| formula | case | theory | remark | activation energy from the adsorbed state [eV] |
|---|---|---|---|---|
| amorphous SiO2 terminated with free OH groups at 1.4 per nm² | etch step (*O)3Si(OH) + HF(g) + HF(g) → (*O)3SiF + HF(g) + H2O(g) (HF replacing OH, with a second HF as the proton's relay), Si site with initial Si-O bond lengths of 1.62, 1.64, 1.64 and 1.66 Å, cleavage of the 1.62 Å bond, 1.45 nm² surface cell | rev-vdW-DF2//r2SCAN+rVV10 | r2SCAN+rVV10 missed its lab check on barriers; one patch of a glass that a learned potential made; one site of one small amorphous model; other bonds change too; the surface is metastable, as it has a lower form | 0.92 |